Q: What does transition-state theory on r2SCAN+rVV10 give for the ligand transfer F* + SiCl4 → Cl* + SiFCl3, which hands Cl to a top Ga atom (originally bonded to 3 F and 2 O) on fluorinated β-Ga$_2$O$_3$(010) with 11.6 F/nm² (surface area of 1.37 nm² per cell) (remark: this method missed its lab check on barriers; the surface is metastable, as it has a lower form)?
A: The log10(rate/s⁻¹) per free site, from the gas at 1 Torr and 150 °C is 4.0, the log10(rate/s⁻¹) per free site, from the gas at 1 Torr and 250 °C is 3.4, the log10(rate/s⁻¹) per free site, from the gas at 1 Torr and 350 °C is 2.9, the log10 of the unimolecular rate constant in s⁻¹ at 150 °C, adsorbed state to transition state is 8.0, the log10 of the unimolecular rate constant in s⁻¹ at 250 °C, adsorbed state to transition state is 9.0 and the log10 of the unimolecular rate constant in s⁻¹ at 350 °C, adsorbed state to transition state is 9.6.

Task: estimate the HSE06-D3(BJ)//r2SCAN+rVV10 result for the reaction O-Mo(NMe2)3* + H2O → O-Mo(NMe2)2(OH)* + HNMe2 (co-reactant's ligand exchange; following O-H* + Mo(NMe2)4 → O-Mo(NMe2)3* + HNMe2; the grafted Mo is bonded to one O of the surface) on α-cristobalite SiO$_2$(101) terminated by 4.9 non-geminal single silanol groups per nm² (A = 1.63 nm² per surface cell) (remark: not checked against measurements; a structure isn't fully relaxed).
Answer: reaction energy for the lowest-energy site found, between separated reactants and separated products -0.25 eV, ΔE$_{rxn}$ from the separated reactants to the adsorbed products, prior to desorption -0.66 eV and energy cost of desorbing the gaseous product from the surface 0.86 eV

Q: What does ωB97X-D3(BJ) give for gaseous Et2S (name: diethyl sulfide)?
A: The zero-point energy is 3.658 eV.

Task: estimate the optB88-vdW//PBE0-D3(BJ) result for the gas-phase reaction BH2OH → BHO + H2 (remark: the same calculation in ωB97M-V missed its lab check on main-group barriers).
Answer: enthalpy of activation at 298 K for a single step 209.9 kJ/mol

Task: estimate the HSE06 on r2SCAN geometries result for a Ga atom (bonded to 4 O at 1.79 to 1.87 Å) in amorphous In-Ga-Zn oxide (In:Ga:Zn = 4:1:1) (defect-free, quenched sample 1) (remark: such values missed their lab check; a learned potential made the glass).
Answer: ⁷¹Ga quadrupole coupling C_Q (eQV_zz/h) 13.5 MHz

Q: What does HISS give for C$_\text{i}$–As$_\text{Si}$ in diamond cubic elemental silicon (spin magnetic moments of 0 and 1 μB in charge states +1 and 0, respectively, metastable in charge state 0)?
A: The mass-weighted atomic displacement between the relaxed +1 and 0 charge states is 1.36 amu^½ Å and the largest shift in atomic position between the relaxed +1 and 0 charge states is 0.22 angstrom.

Task: estimate the rev-vdW-DF2 result for an ordered monolayer of the phosphonic acid C11H23O3P (R-PO(OH)2 → RPO3H* + H*, R = undec-10-enyl, H* on a surface anion) on clean α-Al$_2$O$_3$(0001) surface (grafting density 3.41 molecules/nm², 2 per simulation cell) (remark: not checked against measurements; protons moved, so the layer isn't quite the equation's product; includes a rearrangement of the surface).
Answer: average reaction energy per adsorbate (uncoated surface and gas as reference, negative = favourable) -4.33 eV and grafting energy per unit area from the vapour onto the ungrafted surface (negative = favourable) -14.8 eV/nm²

Q: What does ωB97X-D3(BJ) give for gaseous RuO3F2⁺ (doublet, rearranged, cation of: difluorotrioxoruthenium)?
A: The maximum Hirshfeld N$_α$ − N$_β$ on one O atom is 0.58 and the Hirshfeld spin density on each fluorine atom is -0.01.

Q: What does ωB97M-V//ωB97X-D3(BJ) give for dissociative electron attachment to gas-phase SnCl(NH$_2$) forming NH$_2$⁻ and SnCl (remark: not checked against measurements)?
A: The thermochemical reaction threshold ΔE(0 K) is 2.58 eV.

Q: What does harmonic transition-state theory on RPBE//rev-vdW-DF2 give for SiH$_4$(ads) → SiH$_3$(ads) + H(ads) on TiSi$_2$(111) (C54 phase, Si termination, Si precoverage 8.8 nm⁻²) (in-plane cell area 1.36 nm²)?
A: The log10 of the reverse reaction rate per site in s⁻¹ at unit coverages and 300 °C is 0.1 and the log10 of the reactive sticking probability at 300 °C is -11.7.

Q: What does ωB97M-V//ωB97X-D3(BJ) give for AlH(NH$_2$)⁺ → NH$_2$⁺ + AlH (gas phase) (remark: not checked against measurements)?
A: The 0 K dissociation energy is 7.32 eV.

Task: estimate the transition-state theory on ωB97M(2)//PBE0-D3(BJ) with Lindemann falloff result for the gas-phase reaction vtms → Si(CH2)(CH3)(CHCH2) + CH4 (vtms: vinyltrimethylsilane, SiC5H12) (remark: the same calculation in ωB97M-V missed its lab check on main-group rates).
Answer: common logarithm of the gas-phase rate coefficient in s⁻¹ at 300 °C, N$_2$ pressure 100 Pa -20.6

Task: estimate the ωB97M-V without VV10//ωB97X-D3(BJ) result for gaseous Zr(SH)3 (name: tris(sulfanyl)zirconium) (remark: not checked against measurements).
Answer: static isotropic electronic polarizability α$_{iso}$ 17.0 Å^3

Task: estimate the LDA result for Hf$_{0.5}$Zr$_{0.5}$O$_2$ (polar orthorhombic Pca2₁) doped with Ca on 3.12% of the cation sublattice and charge-balanced by vacancies on 1.56% of O sites (uniform switching through the tetragonal structure, (111) film, ε$_{biax}$ = 0%, one quasirandom Zr$_{16}$Hf$_{15}$CaO$_{63}$ cell) (remark: not checked against measurements).
Answer: polarization reversal barrier 44.0 meV per formula unit, ΔE(reversed − initial), same dopant site occupancy 16.3 meV per formula unit and P$_s$ along c (ΔP/2) 51.3 μC cm⁻²

Q: What does scalar-relativistic CCSD(T) give for a free pair of neutral potassium and gallium atoms (spin treatment: unrestricted, state: lowest found) (remark: unlike r2SCAN's)?
A: The net number of unpaired electrons at 0.3 Å is 0.00.

Task: estimate the rev-vdW-DF2 on r2SCAN+rVV10 geometries result for the reaction Si-O + HF → Si-F + H-O of one molecule with one Si-O bond in Hf$_2$Si$_2$O$_5$N$_2$ glass (at one 1.6 Å bond picked for a low transition state, with the attacked Si bonded to 3 O and 1 N, and the leaving O to 1 Si and 1 Hf at an angle of 137° to the bond) (remark: the same calculation in r2SCAN+rVV10 missed its lab check on reaction energies; a learned potential made the glass; other bonds change too; the search is unsure in glasses with a metal; the attacked bond doesn't fully break).
Answer: net reaction energy E$_{rxn}$ (reference: molecule in vacuum and empty glass matrix, negative values favorable) -0.71 eV

Q: What does r2SCAN+rVV10//rev-vdW-DF2 give for Al(CH3)Cl2* → AlCl2* + CH3* on Al/Sc-terminated Al3Sc(111) (remark: the same calculation in rev-vdW-DF2 missed its lab check)?
A: The activation barrier relative to the adsorbed reactant is 0.73 eV and the E$_{TS}$ relative to the gas-phase reactant is -1.02 eV.

Task: estimate the B2GP-PLYP-D3(BJ)//ωB97X-D3(BJ) result for the gas-phase dissociative ionization e⁻ + PCl2(NHMe) → PCl(NHMe)⁺ + Cl + 2 e⁻ (remark: not checked against measurements).
Answer: thermochemical reaction threshold ΔE(0 K) 10.27 eV

Task: estimate the HSE06 (partly with r2SCAN force constants) + T-matrix and Boltzmann transport result for Se$_\text{O}$ in periclase (magnesium monoxide) (charge-neutral) (remark: the same calculation in r2SCAN missed its lab check).
Answer: κ$_L$ at room temperature with 1 × 10¹⁷ defects/cm³ 54.8 W/m-K, κ$_L$ at room temperature with 1 × 10¹⁸ defects/cm³ 54.5 W/m-K, lattice thermal conductivity κ$_l$ (300 K, 1e19 defects/cm³) 51.4 W/m-K, κ$_{ph}$ (T = 300 K, N$_{def}$ = 1 × 10²⁰ cm⁻³) 38.0 W/m-K and 300 K lattice thermal conductivity at a defect density of 1E21 cm-3 18.1 W/m-K

Q: What does r2SCAN give for zinc-blende-type AlN alloyed with Sc at a cation fraction of 66.7% (cell and ions relaxed to zero stress, single Sc$_{32}$Al$_{16}$N$_{48}$ SQS cell)?
A: The lattice parameter a is 4.705 angstrom.

Task: estimate the scalar-relativistic ωB97M-V result for an isolated pair of neutral Cl and Sb atoms (lowest electronic state found, relative to the separate atoms) (remark: not checked against measurements).
Answer: energy relative to the separated atoms at R = 2 Å -1.838 eV and energy relative to the separated atoms at R = 2.2 Å -3.042 eV

Q: What does optB88-vdW//r2SCAN+rVV10 give for the reaction O-H* + WF6 → O-WF5* + HF on TiN(111), with a full layer of O in the places of the next N, and H on one O in three (0.93 nm² cell) (remark: not checked against measurements)?
A: The ΔE, separated reactants → adsorbed products is -0.43 eV, the reaction energy to the fully separated products, referenced to the separated reactants is -0.15 eV and the reaction energy for desorption of the gaseous product is 0.28 eV.

Task: estimate the PBEsol result for Cr$_\text{Si}$ in zinc-blende Ge$_{0.5}$Si$_{0.5}$ (F$\bar{4}$3m) (neutral defect with 2 unpaired electrons, host modeled as ordered) (remark: from a small supercell, whose images affect the defect strongly).
Answer: on-site IFC of Cr (isotropic) 10.9 eV/Å²

Q: What does r2SCAN+rVV10 give for Si(nPr)Cl3 adsorbed on bare θ-TaN(0001), ending in Ta (intact molecule, surface coverage 1.12 nm^-2) (remark: the surface is metastable, as it has a lower form; at best metastable, as a reacted form is lower in r2SCAN+rVV10)?
A: The sum of the net atomic Bader charges over the adsorbate is -0.20 e and the adsorbate-induced work function change is -1.19 eV.